First-principles data

HfAu2Zn (P4/mmm, #123) by MACE-MPA-0 (machine-learned potential) => lowest optical-branch frequency at the BZ center (negative for an imaginary mode) 62.86 cm-1
Rh3PtAl4 (Pmmm, #47) by PET-OMat-S (machine-learned potential) => lowest optical-branch frequency at the BZ center (negative for an imaginary mode) 88.60 cm-1
LiZn2GaSe4 (I-42m) by HSE06 => lowest optical-branch frequency at the BZ center (negative for an imaginary mode) 76.05 cm-1
MgV2O6 (magnesium metavanadate) (C2/m, #12), under uniaxial strain of -1.2% in the [100] direction by r2SCAN (remark: doubtful: a label or description may not fit the structure that was computed) => lowest optical-branch frequency at the BZ center (negative for an imaginary mode) 112.3 cm-1, average ε∞ 3.927
CoPt3Al4 (R3, #146), at p = 3 GPa by PBEsol => lowest optical-branch frequency at the BZ center (negative for an imaginary mode) 101.2 cm-1
Pb6SiO8 (F-43m) by r2SCAN => lowest optical-branch frequency at the BZ center (negative for an imaginary mode) -29.68 cm-1
InAlBAs3 (Cm, #8) by PBEsol => lowest optical-branch frequency at the BZ center (negative for an imaginary mode) 61.32 cm-1, isotropic average of the lattice thermal conductivity tensor at 300 K 20.38 W/m-K, κl,avg (300 K, no isotope scattering) 20.48 W/m-K
InY2Ag (P4/mmm, #123) by LDA => lowest optical-branch frequency at the BZ center (negative for an imaginary mode) 92.48 cm-1
Y2LuInO (P4/mmm, #123) by PBEsol => lowest optical-branch frequency at the BZ center (negative for an imaginary mode) 98.37 cm-1, ρph(300 K) in the ab plane 28.89 μΩ cm, phonon-limited resistivity along the c axis at 300 K 30.77 μΩ cm, electron mean free path at 300 K 5.585 nm
Ge2TeSe4S2 (C2, #5) by r²SCAN+rVV10 => lowest optical-branch frequency at the BZ center (negative for an imaginary mode) 65.18 cm-1
BaMgBiH (P4/nmm, #129) by SevenNet-l3i5 (machine-learned potential) => lowest optical-branch frequency at the BZ center (negative for an imaginary mode) 39.51 cm-1
Pb3SnSe3Te (R3m, #160) by GFN1-xTB (tight binding) => lowest optical-branch frequency at the BZ center (negative for an imaginary mode) 34.09 cm-1